Calculated properties

| Compound | Symmetry | System | Theory | Result |
|---|---|---|---|---|
| NaIrSi3 | I4mm | - | LAK | DOS within ~0.2 eV of E_F 0.327 states/eV per atom |
| Cr2PtSe2Te4 | P3m1 | +1.5% biaxial strain in the (0001) plane | rev-vdW-DF2 | DOS within ~0.2 eV of E_F 0.445 states/eV per atom; spin polarisation near the Fermi level 39.70 %; maximum site-projected spin moment 2.848 μB; ΔE vs. the undeformed cell 3.439 meV per atom; average in-plane stress (tensile positive) 1.533 GPa |
| face-centered cubic Au | - | at 2.5 gigapascals | LDA | DOS within ~0.2 eV of E_F 0.278 states/eV per atom; ⟨v_F⟩ 13.52 10⁵ m/s |
| In4NAs3 | R3m | - | LDA | DOS within ~0.2 eV of E_F 0.103 states/eV per atom |
| γ-TiH | P42/mmc | - | LDA (VWN) | DOS within ~0.2 eV of E_F 0.617 states/eV per atom; ⟨v_F⟩ 2.409 10⁵ m/s |
| Sn2Si3CGe4 | Imm2 | -1% biaxial strain parallel to (001) | SCAN | DOS within ~0.2 eV of E_F 0.099 states/eV per atom |
| ordered MoSe0.5Te1.5 | - | 2D slab, biaxial strain ε_∥ = +0.75% | rSCAN | DOS within ~0.2 eV of E_F 0.279 states/eV per atom |
| HfZrNbN3 | I4mm | - | r2SCAN | DOS within ~0.2 eV of E_F 0.340 states/eV per atom |